Calculated properties

r2SCAN predicts that the (110) surface plane of thoreaulite (Ta2SnO6) (terminated by half a plane of O over Ta, 2 O, Sn, O, O and O) has an outward relaxation of surface O atoms relative to the slab center of 0.70 Å.